Simulation summary

At the DFT (r2SCAN) level, ZrTaIr2 [Pmma] shows a Fermi-level DOS including spin-orbit effects of 0.62 per eV per atom and a cohesive energy per atom with spin-orbit coupling (SOC) of 7.21 eV per atom.
At the r²SCAN+rVV10 level, Ba2BiMgS5 [Cmc21] shows a Fermi-level DOS including spin-orbit effects of 0.50 per eV per atom.
According to DFT (r2SCAN), Sr2IrPtIn4 [Amm2] has a Fermi-level DOS including spin-orbit effects of 0.42 per eV per atom.
According to DFT (r2SCAN), Y2Pd6Sb3 [P-62m] has a Fermi-level DOS including spin-orbit effects of 0.41 per eV per atom.
At the DFT (r2SCAN) level, Y4NiPt3 [Pmm2] shows a Fermi-level DOS including spin-orbit effects of 0.71 per eV per atom and a cohesive energy per atom with spin-orbit coupling (SOC) of 5.62 eV per atom.
According to DFT (r2SCAN), TaAuZn2 [P4/mmm] has a Fermi-level DOS including spin-orbit effects of 0.28 per eV per atom.
According to r²SCAN+rVV10, RhPtBi4 [P21/c] has a Fermi-level DOS including spin-orbit effects of 0.57 per eV per atom.
At the DFT (r2SCAN) level, ScRh2Pt [P4/mmm] shows a Fermi-level DOS including spin-orbit effects of 0.79 per eV per atom and a cohesive energy per atom with spin-orbit coupling (SOC) of 5.74 eV per atom.
At the DFT (r2SCAN) level, Ca3PtN [Pnma] shows a Fermi-level DOS including spin-orbit effects of 0.61 per eV per atom and a cohesive energy per atom with spin-orbit coupling (SOC) of 4.10 eV per atom.
At the DFT (r2SCAN) level, TaNb2In [P4/mmm] shows a Fermi-level DOS including spin-orbit effects of 0.53 per eV per atom.
At the DFT (r2SCAN) level, Ta4ZnGe [P4/mcc] shows a Fermi-level DOS including spin-orbit effects of 0.58 per eV per atom.
According to DFT (r2SCAN), Hf5Co2 [C2/c] has a Fermi-level DOS including spin-orbit effects of 0.73 per eV per atom and a cohesive energy per atom with spin-orbit coupling (SOC) of 5.79 eV per atom.
At the DFT (r2SCAN) level, Ta6MnFe [I4/mmm] shows a Fermi-level DOS including spin-orbit effects of 0.56 per eV per atom and a cohesive energy per atom with spin-orbit coupling (SOC) of 6.63 eV per atom.
According to DFT (r2SCAN), NiGaSb [F-43m] has a Fermi-level DOS including spin-orbit effects of 0.34 per eV per atom.
At the DFT (r2SCAN) level, Pr3Co4Sn13 [Pm-3n] shows a Fermi-level DOS including spin-orbit effects of 0.36 per eV per atom.
At the DFT (r2SCAN) level, MgHf3 [I4/mmm] shows a Fermi-level DOS including spin-orbit effects of 0.58 per eV per atom and a cohesive energy per atom with spin-orbit coupling (SOC) of 4.85 eV per atom.
At the DFT (r2SCAN) level, Ni3Pt5 [P4/mmm] shows a Fermi-level DOS including spin-orbit effects of 0.92 per eV per atom and a cohesive energy per atom with spin-orbit coupling (SOC) of 5.04 eV per atom.
According to r²SCAN+rVV10, La10C4I15 [P-1] has a Fermi-level DOS including spin-orbit effects of 0.19 per eV per atom.
At the DFT (r2SCAN) level, ordered HfTa0.5Nb0.5C2 [P2/m] shows a Fermi-level DOS including spin-orbit effects of 0.30 per eV per atom and a cohesive energy per atom with spin-orbit coupling (SOC) of 7.95 eV per atom.
At the DFT (r2SCAN) level, Th4Pt3Au [Imm2] shows a Fermi-level DOS including spin-orbit effects of 0.63 per eV per atom.
According to DFT (r2SCAN), La2MnIr4Si3 [P-4m2] has a Fermi-level DOS including spin-orbit effects of 0.52 per eV per atom and a cohesive energy per atom with spin-orbit coupling (SOC) of 6.05 eV per atom.
At the DFT (r2SCAN) level, Sc6Ir5Ag [Immm] shows a Fermi-level DOS including spin-orbit effects of 0.40 per eV per atom.
At the DFT (r2SCAN) level, Ba2Au6Ge [P-3m1] shows a Fermi-level DOS including spin-orbit effects of 0.31 per eV per atom.
According to DFT (r2SCAN), TiNi3Pt4 [I4/mmm] has a Fermi-level DOS including spin-orbit effects of 1.00 per eV per atom and a cohesive energy per atom with spin-orbit coupling (SOC) of 5.33 eV per atom.
At the DFT (r2SCAN) level, LaHfGe3 [P63/mmc] shows a Fermi-level DOS including spin-orbit effects of 0.24 per eV per atom.
At the DFT (r2SCAN) level, La2IrInC [P4/mmm] shows a Fermi-level DOS including spin-orbit effects of 0.60 per eV per atom.
At the DFT (r2SCAN) level, Ca6Ag3Sn5 [Cm] shows a Fermi-level DOS including spin-orbit effects of 0.39 per eV per atom.
According to DFT (r2SCAN), LaY2PuS4 [P2/m] has a Fermi-level DOS including spin-orbit effects of 0.58 per eV per atom.
According to DFT (r2SCAN), CuFeIrS4 [Imma] has a Fermi-level DOS including spin-orbit effects of 0.22 per eV per atom and a cohesive energy per atom with spin-orbit coupling (SOC) of 4.28 eV per atom.
According to r²SCAN+U, Ba4FeIr2O10 [Cmc21] has a Fermi-level DOS including spin-orbit effects of 0.37 per eV per atom.
According to DFT (r2SCAN), Y3Co2Sn3 [Cmcm] has a Fermi-level DOS including spin-orbit effects of 0.51 per eV per atom.
According to DFT (r2SCAN), ordered NiSb1.5As0.5 [Pm] has a Fermi-level DOS including spin-orbit effects of 0.39 per eV per atom.